DFT results

MnNi2 [I41/amd] by DFT-r2SCAN => density ρ 8.29 g/cm3, formation energy with respect to competing phases 40 meV/atom, cohesive energy per atom 4.37 eV atom⁻¹, density of states at the Fermi level 0.51 per eV per atom
AgGeSiP3 [Cm] by DFT-r2SCAN => formation energy from the elements -0.08 eV atom⁻¹
(1-10) TlAg15Ga16Se24S8 surface [P1] by DFT-r2SCAN => surface energy 0.39 J/m2
La2MgAl3 [R-3m], (01-12) surface by r2SCAN+rVV10 => workfunction 3.07 eV
CaSiO3 [P212121] by G₀W₀@r2SCAN => calculated G₀W₀ gap 8.07 eV
K4P3 [Cmcm] by DFT-r2SCAN => maximum local magnetic moment 0.12 μB, μ0M 0.00 T, lowest energy among non-FM spin configurations, referenced to FM -35 meV per magnetic atom
PF5 [P63/mmc] by r2SCAN+rVV10 => cell volume per atom 12.5 A^3/atom
Y4Zr3O12 [P-1] by DFT-HSE06 => calculated E_gap 5.87 eV
(010) MnGaB surface [Cmmm], slab: large by learned potential, on a structure that it relaxed and DFT didn't => N adsorption energy from a machine-learned potential (geometry optimized with that potential, not DFT) 0.51 eV, O adsorption energy from a machine-learned potential (geometry optimized with that potential, not DFT) 0.39 eV, nitrogen adsorption energy minus oxygen adsorption energy from a machine-learning force field (MLFF), on an MLFF-optimised structure not optimised by DFT 0.12 eV
(20-21) RuB surface [P-6m2] by r2SCAN+rVV10 => surface energy 3.47 J/m2
(010) Sc2HfN3 surface [Immm] by DFT-r2SCAN => workfunction 1.97 eV
LaNdSe3 [Pnma] by r2SCAN+rVV10 (remark: 4f moments left out) => net spin moment 0.00 Bohr magnetons per atom
(10-10) LaPdPb surface [P-62m] by DFT-r2SCAN => workfunction 3.64 eV
MnCoGa2 [P4/mmm] by DFT-r2SCAN => bulk modulus B0 117 GPa
(0001) Cr3TiTe8 surface [R-3m] by RPBE => RPBE ΔE_ads(*H) 0.74 eV, RPBE ΔE_ads(*Cl) 0.45 eV, ΔE_H* − ΔE_Cl* (RPBE) 0.28 eV
(211) Ce3Pd3Bi4 surface [I-43d] by RPBE => RPBE ΔE_ads(*H) -0.19 eV